First-principles data

| Formula | Space group | Case | Theory | Result |
|---|---|---|---|---|
| CrMnIr2 | P4/mmm | (111) facet, CrMnIr2 termination above CrMnIr2 | r²SCAN | outer atoms move out from slab middle (Mn) 0.02 Å; outer atoms move out from slab middle (Cr) 0.03 Å; outer atoms move out from slab middle (Ir) -0.08 Å |
| Ca2LaCu6 | P6/mmm | (0001) facet, half a layer of Ca2La termination above 6 Cu | r²SCAN | outer atoms move out from slab middle (Ca) -0.28 Å; outer atoms move out from slab middle (La) -0.29 Å |
| TbMnSi | P4/nmm | (102) surface, ending in Si over Tb and Mn | r²SCAN | outer atoms move out from slab middle (Si) -0.21 Å |
| BaVOF4 | Fdd2 | (110) surface, ending in OF over F | r2SCAN+U | outer atoms move out from slab middle (O) -0.10 Å; outer atoms move out from slab middle (F) -0.19 Å |
| ScAl3 | R-3m | (10-11) facet, half a layer of ScAl termination above Sc | r²SCAN | outer atoms move out from slab middle (Al) -0.15 Å; outer atoms move out from slab middle (Sc) -0.07 Å |
| Th3Tl5 | Cmcm | (110) facet, Tl termination above Tl and 2 Th | r²SCAN | outer atoms move out from slab middle (Tl) 0.01 Å |
| ZnSbAsO6 | P-31c | (10-12) facet, 2 O termination above O | r²SCAN | outer atoms move out from slab middle (O) 0.00 Å |
| NaPrTe2 | Fd-3m | (210) facet, NaPrTe2 termination above NaPrTe2 | r2SCAN+rVV10 | outer atoms move out from slab middle (Na) -0.11 Å; outer atoms move out from slab middle (Pr) -0.30 Å |
| orthorhombic SiS2 | - | (100) facet, S termination above Si | r2SCAN+rVV10 | outer atoms move out from slab middle (S) 0.06 Å |
| Zr6FeAl2 | P-62m | (0001) facet, half a layer of Zr3Fe termination above Zr3Al2 | r²SCAN | outer atoms move out from slab middle (Zr) -0.20 Å; outer atoms move out from slab middle (Fe) -0.08 Å |
| Nb4NiSi | P4/mcc | (100) facet, half a layer of Ni termination above Nb | r²SCAN | outer atoms move out from slab middle (Ni) -0.09 Å |
| Y5Ge3C | P63/mcm | (10-10) facet, Ge termination above Y | r²SCAN | outer atoms move out from slab middle (Ge) -0.15 Å |